DFT results

Formula; Symmetry; System; Functional; Remark; Result
4H-silicon carbide; -; Cd on the C site, 4H phase, C h-site, charge q = 0, 2 unpaired spins, defect density 1e20 cm⁻³; HSE06 (partly with r2SCAN force constants) + T-matrix and Boltzmann transport; "the same calculation in r2SCAN missed its lab check; leaves out scattering by the defect's spin or reorientation; from a small supercell, whose images affect the defect strongly"; "mean rate of pure mass-difference scattering of phonons by defects at 2 THz 1.2 ns⁻¹; mean rate of pure mass-difference scattering of phonons by defects at 3 THz 8.9 ns⁻¹; mean rate of pure mass-difference scattering of phonons by defects at 4 THz 60 ns⁻¹; mean rate of pure mass-difference scattering of phonons by defects at 6 THz 330 ns⁻¹; mean rate of pure mass-difference scattering of phonons by defects at 8 THz 82 ns⁻¹; mean rate of pure mass-difference scattering of phonons by defects at 12 THz 74 ns⁻¹"
amorphous In-Zn oxide (In:Zn = 2:1); -; "In atom (neighbours O at 2.03, 2.07, 2.15, 2.22 and 2.37 Å; nearest metal In at 3.24 Å; 2.33 Å from the defect) at an O vacancy (charge +2; the missing O was bonded to 3 In; nearest metals In at 2.3 Å, In at 2.7 Å, In at 2.8 Å, Zn at 2.9 Å and Zn at 3.0 Å)"; r²SCAN; "not checked against measurements; a learned potential made the glass; includes a lasting rearrangement of the glass; without the cell's charged background, about 0.2 eV higher per unit of positive charge; with the core hole its sign may differ"; "initial-state chemical shift of the In 1s binding energy from its mean in the defect-free film 0.30 eV; initial-state ΔBE(In 1s) vs. the same atom without the defect 0.60 eV"
hydroxylated monoclinic HfO2(001), with 7.6 bridging OH per nm²; -; "C atom (in CHO2; bonded to H and 2 O) of reacted HCOOH (split into CHO2 (on Hf) and H (on O)), coverage 0.95 per nm²"; r2SCAN ΔSCF on r2SCAN+rVV10 geometries; "not checked against measurements; other products may be lower; less sure, as electrons probably drifted into a level that the hole pulls down"; "C 1s binding energy shift vs. gaseous HCOOH (reference C bonded to H and 2 O) -2.06 eV; screening contribution to the C 1s CLS with respect to C bonded to H and 2 O in HCOOH(g) -1.88 eV"
bare CoSi2(111), ending in a Si-Co-Si trilayer; -; ordered monolayer of the thiol C10H5F17S (R-SH → RS* + ½ H2, R = 1H,1H,2H,2H-perfluorodecyl), coverage 3.28 molecules nm⁻², 2 per surface cell; r2SCAN+rVV10 on rev-vdW-DF2 geometries; "this kind of calculation missed its lab check; such changes were mostly too negative"; work function change upon coating -0.19 eV
HfSiO4; I41/amd; interstitial Ag; DD-RSH-CAM; "a lower state may be missing; the carriers may be the host's own; less sure for a partly filled d or f shell; this method missed its lab check"; "(+2/+1) thermodynamic transition level above the valence band edge 2.18 eV; (+2/+1) thermodynamic transition level below the conduction band edge 6.71 eV; (+1/-1) thermodynamic transition level above the valence band edge 6.71 eV; (+1/-1) thermodynamic transition level below the conduction band edge 2.19 eV"
one Cd atom on free-standing monolayer GaS with one S vacancy in the upper face; -; -; r2SCAN+rVV10; this method missed its lab check; "transition-state energy for penetration relative to the free atom 1.71 eV; transition-state energy for passing through the sheet, relative to bulk Cd 3.04 eV; relative energy of the pass-through transition state (zero: adatom on pristine sheet) 1.86 eV"
N on O's site with added H near the interface of amorphous HfO2 on amorphous In2O3; -; 2.3 Å into the amorphous In2O3 from interface 1; HISS; "one site in one model; shallow levels aren't counted; the passivant doesn't stay bonded at the defect; includes a wider rearrangement of the stack; a more oxidized form may be more stable; its depth differs with its charge"; "most stable defect charge state with the Fermi energy at the amorphous In2O3 valence-band edge 6 e; defect charge state with the Fermi level at the conduction band edge of amorphous In2O3 0.00 e"
wurtzite GaN; P63mc; Al on Ga's site, charge 0, C3v symmetry; r²SCAN; -; "mean Al–N distance (defect Al to 4 N neighbours) 1.893 Å; total magnetic moment (spin contribution) 0 μ_B"
amorphous In-Zn oxide (In:Zn = 5:1); -; "O atom (bonded to 3 In; 3.74 Å from the defect) at interstitial H (charge +1; as a hydroxyl; nearest metals Zn at 2.4 Å, In at 2.7 Å, In at 2.8 Å, In at 3.0 Å and In at 3.5 Å)"; r²SCAN; "such values missed their lab check; a learned potential made the glass"; "nuclear quadrupole coupling constant C_Q of ¹⁷O 5.45 MHz; EFG asymmetry parameter η 0.20"
HZO; Pc; complex formed by Ti on the Hf site and Ga on the Hf site, polar orthorhombic phase, Hf and Zr in alternate (001) planes, charge 0, spin 1/2, about C1 symmetry, nucleus: Zr with 7 O at 2.03 to 2.29 Å, 3.53 Å from the atom with the most spin; PBEsol on HSE06 geometries; "not checked against measurements; a lower, rearranged state exists"; e²qQ/h (⁹¹Zr) -27.9 MHz
second transition state in the aqueous cleavage of the Si-H bond of Si(SiH3)3-H (a cluster model of silicon) by HF2⁻; -; "6 further explicit waters, etchant at 1 mol/L, associative path; at this point: Si-H breaks and 2 H transfers"; B3LYP-D4/C-PCM; -; "d(Si–H) for the bond to the leaving group 1.861 Å; imaginary-mode frequency ν_i (magnitude) 1073 cm-1"
c-silicon; -; complex formed by a Cr interstitial defect and substitutional Ga, charge 0, spin 5/2, about C3v symmetry, nucleus: Si with 4 Si at 2.35 to 2.42 Å and 1 Cr at 2.76 Å, 2.76 Å from the atom with the most spin, mean of 3 alike; PBEsol on HSE06 geometries; -; Voronoi spin population of the atom 0.071 electrons
perovskite BaZrO3 supercell of 8 formula units with 1 Zr replaced by Al and another 1 by Ta; -; lowest arrangement found, stress-free, space group Pm-3m; HSE06 on r2SCAN+rVV10 geometries; not checked against measurements; theoretical band gap E_g 4.28 eV
TaCl5 on OH/H-terminated Ge(100)-(2×1), one of each per dimer, with the OH groups all on one side of the dimer row; -; intact molecule, surface coverage 0.78 nm^-2; RPBE-D3//r2SCAN+rVV10; "not checked against measurements; a bond of the surface opens"; adsorption energy, defined as E(adsorbate/surface) − E(surface) − E(free adsorbate) -1.61 eV
amorphous multicomponent oxide with In, Ga and Zn cations in a mole ratio of 10:1:1; -; O atom (bonded to 3 In and 1 Ga at 1.85 to 2.31 Å), quenched sample no. 5, free of defects; r²SCAN; "such values missed their lab check; a learned potential made the glass"; "nuclear quadrupole coupling constant C_Q of ¹⁷O -2.85 MHz; EFG asymmetry parameter η 0.20"
hydroxylated (010) face of beta-Ga2O3 bearing 5.8 terminal and 5.8 bridging OH groups per square nanometer; -; "Mg atom (in C5H5Mg; bonded to 5 C, and to 3 O of the surface) of the adsorbed product of the step O-H* + MgCp2 → O-Mg(C5H5)* + CpH, at a coverage of 0.73/nm²"; r2SCAN ΔSCF on r2SCAN+rVV10 geometries; "its lab check passed, but had no case like this; its calibration, in a metal, may not carry over; the product may have lower forms"; Mg 2p3/2 core ionization energy (relative to the vacuum level of the surface with no adsorbate, calibrated using one experimental peak) 55.28 eV